Calculated properties

In4AsP3 (P-43m, #215), Mg in an interstitial position, chemically ordered alloy, growth conditions giving the lowest formation energy, Δμ(Mg) = -0.88 eV with respect to elemental Mg by r²SCAN+rVV10 with HSE06 band edges (remark: a lower state may be missing; not checked against measurements) -> formation energy with Fermi level at valence band top (charge +2) -0.31 eV, formation energy with Fermi level in mid gap 0.83 eV
free pair of neutral beryllium and bismuth atoms, lowest-energy state found, with respect to the isolated atoms by scalar-relativistic Hartree-Fock (remark: not checked against measurements; lacks spin-orbit coupling, which matters here) -> interaction energy (1.4 Å apart) 13.47 eV, interaction energy (1.5 Å apart) 9.426 eV, interaction energy (1.6 Å apart) 6.487 eV, interaction energy (1.8 Å apart) 2.974 eV, interaction energy (2 Å apart) 0.876 eV, interaction energy (2.2 Å apart) -0.057 eV
gaseous Ta(NEt2)⁻, quartet, anion of: (diethylamido)tantalum by ωB97X-D3(BJ) -> Ta-N distance 2.014 Å
Cu (Fm-3m, #225), (111) cleavage with Fe replacing Cu atoms at the fracture plane, Γ_Fe = 4.52 nm⁻² (1 per 4 primitive 2D cells), cell charge q = 0, cleaved between atomic planes spaced by 2.06 Å by r²SCAN (remark: not checked against measurements) -> change in the rigid work of separation per Fe atom (from the pure crystal's) 0.11 eV, peak traction (in rigid separation) 22.4 GPa, relative change in the peak traction (from the pure crystal's) 0.7 %
anatase TiO2 with 2 La for Ti and 1 W for Ti in 8 formula units, lowest arrangement found, stress-free, space group P1 by r²SCAN+rVV10 (remark: not checked against measurements; the anatase cell is probably only metastable; the anatase cell is partly reconstructed) -> share of O in the valence band edge 0.94, share of Ti in the conduction band edge 0.93, share of O in the conduction band edge 0.05
self-trapped holes (a peroxide at charge +2) in amorphous InGaZnO4, on atoms within a few Å of an O site at the top of the valence band, originally bonded to Ga at 1.87 Å, Zn at 1.94 Å, Zn at 2.07 Å by DD-PBE0 (remark: a learned potential made the glass; not checked against measurements, and a related check on crystals missed; one site in one model) -> transition level below conduction band (+2/0) 1.93 eV, transition level above valence band (+2/0) 1.50 eV
gaseous SbHMe⁺, singlet, cation of: hydrido(methyl)antimony by ωB97X-D3(BJ) -> Hirshfeld charge on the Sb atom 0.88 e, Hirshfeld charge on the lone H on the central Sb 0.01 e, Hirshfeld charge on the methyl ligand 0.11 e
Ga/Ta co-doped tetragonal Hf0.5Zr0.5O2 (P42/nmc) with 6.25% Ga and 6.25% Ta on the cation sites, fully relaxed, single Hf14Zr14Ga2Ta2O64 SQS by r²SCAN+rVV10 -> effective coordination number of Ga 4.0, mean bond length of Ga 1.877 Å, effective coordination number of Hf 6.3, mean bond length of Hf 2.122 Å, effective coordination number of Zr 6.3, mean bond length of Zr 2.133 Å
the reaction CH3CNCH3* → CH3NCCH2* + H* on Si-terminated IrSi(011) (axes b < a < c) by RPBE//rev-vdW-DF2 (remark: not checked against measurements) -> reaction energy (each species adsorbed separately) 0.45 eV
gas-phase dissociative electron attachment e⁻ + acnac → CH3C(O)CHC(CH3)N + CH3⁻, parent molecule: the neutral radical of the 4-methylamino-3-penten-2-onato ligand by PBE0-D3(BJ)//ωB97X-D3(BJ) (remark: not checked against measurements) -> thermochemical threshold energy at 0 K 3.10 eV
amorphous Si3N4 with 4.3 NH2 and 4.3 NH per nm², Mo(CO)6 adsorbed on a full inhibitor layer of butanoic acid (bound by nPrCOOH + NH2* → C4H7O2* + NH3; 4.3 per nm²), less one molecule per cell,, 1.16 nm² cell by transition-state theory on HSE06-D3(BJ)//r²SCAN+rVV10 (remark: not checked against measurements; one patch of a glass that a learned potential made; the slab has a lower form; with estimated vibrations) -> Arrhenius activation energy of molecular desorption (250 °C) 0.55 eV, log10 of the rate constant of molecular desorption in s⁻¹ (150 °C) 9.9, log10 of the rate constant of molecular desorption in s⁻¹ (250 °C) 11.1, log10 of the rate constant of molecular desorption in s⁻¹ (350 °C) 12.0
oxygen vacancy in amorphous indium–gallium–zinc oxide (In:Ga:Zn atomic ratio 1:1:2), mean over samples by r²SCAN (remark: a learned potential made the glass; not checked against measurements; the RPA puts such levels lower in energy) -> transition level below conduction band (+2/0, between each charge's most stable site) -0.24 eV
the gas-phase dissociation MoMeCl4⁺ (rearranged) → MoMeCl3 + Cl⁺ by ωB97M-V//ωB97X-D3(BJ) (remark: not checked against measurements) -> dissociation energy at 0 K 7.02 eV
Si, substitutional Ta impurity, charge state q = 0, spin S = 1/2, defect density 1×10²⁰ cm⁻³ by r²SCAN + T-matrix and Boltzmann transport (remark: this method missed its lab check; leaves out scattering by the defect's spin or reorientation; rough, as its electronic state depends on the k-points; sensitive to a small gap between the defect's levels) -> mean phonon-defect scattering rate (1 THz) 2.1 ns⁻¹, mean phonon-defect scattering rate (1.5 THz) 33 ns⁻¹, mean phonon-defect scattering rate (2 THz) 710 ns⁻¹, mean phonon-defect scattering rate (3 THz) 160 ns⁻¹, mean phonon-defect scattering rate (4 THz) 200 ns⁻¹, mean phonon-defect scattering rate (6 THz) 120 ns⁻¹
amorphous InZnO_x (In/Zn = 1/5), H atom (neighbours Zn at 1.81 Å (which has 4 O), In at 2.05 Å (5 O); nearest O at 2.29 and 2.46 Å) with the most spin in its sphere at interstitial H (charge 0; as H on metal; nearest metals Zn at 1.8 Å, In at 2.0 Å, Zn at 2.8 Å, Zn at 2.9 Å and Zn at 3.0 Å) by r²SCAN (remark: a learned potential made the glass; the structure isn't a minimum in HSE06; this form is never the stable one in HSE06) -> net s spin on the atom (in its PAW sphere) 0.218 electrons
an extra Ru atom in phosphosilicate glass with one P to eight Si, charge 0, mean over cells' lowest sites by r²SCAN (remark: this method missed its lab check; the glass is a bond-switching model) -> distance from Ru to its nearest atom 1.94 Å
elementary step cyclo[CCH2CH2CHCH(O)CH2CH2CH]* + O* -> cyclo[CCCH2CH2CH(O)CHCH2CH2]* + OH* on the Ir(211) surface by harmonic transition-state theory on optB88-vdW//rev-vdW-DF2 (remark: the same calculation in rev-vdW-DF2 missed its lab check on barriers) -> log10 of the forward rate constant in s⁻¹ (200 °C, per site at unit coverages) -3.0, log10 of the forward rate constant in s⁻¹ (300 °C, per site at unit coverages) -0.2, log10 of the forward rate constant in s⁻¹ (400 °C, per site at unit coverages) 1.8, log10 of the backward rate constant in s⁻¹ (300 °C, per site at unit coverages) -2.2
interstitial W in amorphous Ta40W35Si25, relaxed from the largest voids, site-averaged by r²SCAN (remark: not checked against measurements; a learned potential made the glass; the glass settled further at some sites) -> solution energy (against bulk W) 1.46 eV
Hf(NH2)Cl2(ads) → HfCl2(ads) + NH2(ads) on mixed-terminated (Hf/N) HfN(100) by r²SCAN+rVV10//rev-vdW-DF2 (remark: the same calculation in rev-vdW-DF2 missed its lab check) -> activation barrier from the adsorbed reactant 1.03 eV
amorphous 2:1:1 indium-gallium-zinc oxide, O atom (neighbours Zn at 1.90 Å (which has 4 O), Ga at 1.97 Å (5 O), In at 2.05 Å (6 O)), pristine structure from quench run 3, 1 eV line broadening, absolute energy scale set by the measured peak of ZnO by r²SCAN with half a core hole (remark: such values missed their lab check; a learned potential made the glass) -> onset of the O K-edge absorption (where the cross-section reaches 0.25 Mb) 531.46 eV, centroid of the O K-edge absorption (over 528 to 548 eV) 538.81 eV, peak energy of the O K-edge absorption (1st of 4 peaks) 534.6 eV, peak energy of the O K-edge absorption (2nd of 4 peaks) 537.4 eV, peak energy of the O K-edge absorption (3rd of 4 peaks) 541.2 eV, peak energy of the O K-edge absorption (4th of 4 peaks) 544.2 eV
AlHf (Cmcm, #63), Hf_Al–V_Al defect complex by r²SCAN (remark: not checked against measurements; uses lower magnetic states in which it wasn't relaxed) -> migration volume (along a) 4.4 Å³, Vineyard attempt frequency (along a) 7.3 THz, magnitude of the saddle's imaginary frequency (along a) 3.3 THz
the reaction CHCOH* → CHCO* + H* on Co(0001) by rev-vdW-DF2 (remark: not checked against measurements) -> reaction energy (each species adsorbed separately) -0.28 eV
the gas-phase dissociative electron attachment e⁻ + NI3 → NI2⁻ (as loosely held pieces) + I by CCSD(T)//ωB97X-D3(BJ) (remark: not checked against measurements) -> thermochemical threshold energy at 0 K -1.36 eV
Ru2Al3 (I4/mmm), Co on Al's site, the 2a Al site by RPBE (remark: it's magnetic in only some functionals) -> local magnetic moment of the Co defect atom along the cell's 1.75 μB